crystal, space group, case, theory, remark, result
AlN (aluminium nitride), P6_3mc, "periodically ordered alloy containing 1 Sc_Al per 6 Al lattice sites, wurtzite phase, neutral Al5ScN6 cell with P31m symmetry", RPBE, -, mean lattice parameter ⟨a⟩ (host-cell basis) 3.222 Å; average lattice parameter c referred to the host unit cell 5.073 Å
ring-opening step cyclo[CCCH(O)CHCH]* -> CHCHCCCHO* on the Mo(321) surface, -, -, RPBE//rev-vdW-DF2, -, forward activation barrier from the adsorbed reactant 0.44 eV
reaction IrO(chd)* → Ir(chd)* + O* on Ir(211), -, "chd: 1,3-cyclohexadiene", rev-vdW-DF2, the saddle has no imaginary mode on a rigid slab, "Ir–O distance in the transition state, breaking bond 2.28 Å; total net Bader charge of the adsorbed species in the TS geometry -0.60 e; E_ZPE(TS) − E_ZPE(IS) -0.06 eV"
gaseous GaMeI, -, name: iodo(methyl)gallium, binary-encounter-Bethe (BEB) theory on Hartree-Fock orbitals with an ωB97M-V threshold, not checked against measurements, maximum of the total ionization cross section σ_ion(E) for electron collisions 11.6 Å²; electron energy at the peak of the ionisation cross section 60 eV